{"formula": "NbMnMg2N4", "sg": "#10", "xc": "DFT (r2SCAN)", "shortest Mn–N distance [Å]": 2.03, "shortest Nb–N distance [Å]": 2.07, "shortest Mg–N distance [Å]": 2.17}
{"formula": "MoW3Cu4O16", "sg": "#1", "xc": "r2SCAN+U", "EFG Vzz (Mo) [×10²¹ V/m²]": 9.94, "Mo-site field-gradient asymmetry parameter": 0.33, "magnitude of e²qQ/h at the Mo site [MHz]": 5.29, "frequency of the uppermost Mo NQR line [MHz]": 1.55}
{"formula": "SnCa2Se4", "sg": "#55", "xc": "hybrid DFT (HSE06)", "calculated Eg (direct) [eV]": 0.91, "calculated Eg^SOC [eV]": 0.78, "calculated minimum vertical band gap in the presence of SOC [eV]": 0.89}
{"formula": "YGdLi2F8", "sg": "#82", "xc": "DFT (r2SCAN)", "EFG Vzz (Gd) [×10²¹ V/m²]": -7.19, "Gd-site field-gradient asymmetry parameter": 0.00, "magnitude of e²qQ/h at the Gd site [MHz]": 221, "frequency of the uppermost Gd NQR line [MHz]": 110, "EFG Vzz (Y) [×10²¹ V/m²]": -2.86, "Y-site field-gradient asymmetry parameter": 0.00}
{"formula": "GaAu3Pd12", "sg": "#123", "xc": "DFT (r2SCAN)", "DOS at the Fermi level (SOC included) [per eV per atom]": 1.05}
{"formula": "Ra3Sc2S6", "sg": "I4/mmm", "xc": "r2SCAN+rVV10", "electron DOS effective mass [m_0]": 1.7, "CB effective density of states at 300 K [cm⁻³]": 5.6e+19, "energy separation to the next conduction band [eV]": 1.34, "effective mass of holes [m_0]": 0.73, "m*_DOS,h [m_0]": 1.4, "Nv at 300 K [cm⁻³]": 4.1e+19}
{"formula": "CaKCsI4", "sg": "#107", "xc": "r2SCAN+rVV10", "effective mass of conduction electrons within the a–b plane [m_0]": 0.41}
{"formula": "In3Ru2La3", "sg": "#12", "xc": "DFT (r2SCAN)", "reflectance at 450 nm [%]": 47, "reflectance at 550 nm [%]": 54, "reflectance at 633 nm [%]": 53, "reflectance at 650 nm [%]": 53}
{"formula": "K2PtO6H6", "sg": "#147", "xc": "r2SCAN with spin–orbit coupling", "spin-orbit-induced spin splitting in the valence band [meV]": 0.00, "k-linear spin-splitting coefficient of the valence band [eV Å]": 0.00, "conduction-band spin splitting [meV]": 0.00, "spin-splitting parameter α of the conduction band [eV Å]": 0.00}
{"formula": "In3Au2Y", "sg": "#26", "xc": "DFT (r2SCAN)", "bare intraband plasma frequency ħω_p [eV]": 3.59, "minimum unscreened ħω_p over polarizations [eV]": 2.90, "lowest plasmon energy ħω_pl [eV]": 11.93, "plasmonic quality factor −ε1/ε2 at 633 nm": 0.42, "solar absorptance of an opaque sample [%]": 30, "daylight transmittance of a 10 nm film [%]": 16}
{"formula": "Cr2MnK3Se6", "sg": "#12", "xc": "DFT (r2SCAN)", "shortest Mn–Se distance [Å]": 2.55, "shortest Cr–Se distance [Å]": 2.58, "shortest K–Se distance [Å]": 3.21}
{"formula": "NpNiPb2O8", "sg": "#65", "xc": "r2SCAN+U", "formation energy per atom [eV/atom]": -1.66}
{"formula": "Ta2MnS5", "sg": "#63", "xc": "r2SCAN+rVV10", "magnetic moment [μB per atom]": 0.00}
{"formula": "Sc2OSe2", "sg": "#12", "xc": "DFT (r2SCAN)", "bulk/shear modulus ratio": 1.80, "longitudinal wave velocity [km/s]": 5.21, "shear-wave speed cs [km/s]": 2.94, "average elastic wave velocity vm [km/s]": 3.27, "θD [K]": 357, "minimum lattice thermal conductivity [W/mK]": 0.83}
{"formula": "In2YK3O6", "sg": "#12", "xc": "DFT (r2SCAN)", "EFG Vzz (Y) [×10²¹ V/m²]": 8.92, "Y-site field-gradient asymmetry parameter": 0.02, "EFG Vzz (In) [×10²¹ V/m²]": 5.11, "In-site field-gradient asymmetry parameter": 0.02, "magnitude of e²qQ/h at the In site [MHz]": 95.4, "frequency of the uppermost In NQR line [MHz]": 15.9}
{"formula": "Rb6PoO6", "sg": "#148", "xc": "hybrid DFT (HSE06)", "calculated band-gap energy [eV]": 2.52}
{"formula": "ZnCuCa3", "sg": "#12", "xc": "DFT (r2SCAN)", "interband contribution to ε2 at 3 eV": 3.8, "interband contribution to ε2 at 5 eV": 2.9}
{"formula": "Y7GeS5", "sg": "#63", "xc": "DFT (r2SCAN)", "resistivity–mean free path product along the worst axis [×10⁻¹⁶ Ω m²]": 39.5}
{"formula": "Pd3Sr2Si2", "sg": "#12", "xc": "DFT (r2SCAN)", "occupation n_4d per Pd atom": 9.4, "Pd 4d-band center vs. EF (occupied states) [eV]": -3.41, "occupation n_3p per Si atom": 3.2, "Si 3p-band center vs. EF (occupied states) [eV]": -2.87}
{"formula": "PaAc3K3S8", "sg": "#166", "xc": "r2SCAN+rVV10 shifted to the HSE06 gap", "calculated energy difference ΔE (absorption onset minus band gap) [eV]": 0.15, "direct absorption onset at α = 10 μm⁻¹ [eV]": 4.79, "direct absorption coefficient at 589 nm [per μm]": 0.33, "photovoltaic efficiency limit of a 0.5 μm film from direct optical transitions [%]": 10.7}
{"formula": "Hf4SiC2S", "sg": "#187", "xc": "DFT (r2SCAN)", "occupation n_3p per S atom": 4.6, "S 3p-band center vs. EF (occupied states) [eV]": -5.55}
{"formula": "Au5Ag6Sb", "sg": "#12", "xc": "DFT (r2SCAN)", "resistivity–mean free path product along the worst axis [×10⁻¹⁶ Ω m²]": 14.7}
{"formula": "platinum(IV) sulfide", "sg": "#14", "measured": "PtS2 (P-3m1): cohesive energy 4.25 eV per atom (heats of formation), density 7.85 g/cm³ (300 K), formation enthalpy -26.4 kcal/mol (298 K)", "xc": "r2SCAN+rVV10", "energy above the convex hull [meV per atom]": 65, "E_coh [eV/atom]": 4.47, "ρ_calc [g cm⁻³]": 7.37, "formation energy with SOC [eV/atom]": -0.355}
{"formula": "Na2Bi(CO3)(PO4)", "sg": "P21/m", "xc": "r2SCAN shifted to the HSE06 gap with spin–orbit coupling", "static refractive index n(0)": 1.72, "high-frequency dielectric constant": 2.97, "589 nm refractive index": 1.76, "birefringence Δn at long wavelengths": 0.061, "589 nm birefringence": 0.061, "Abbe no.": 26}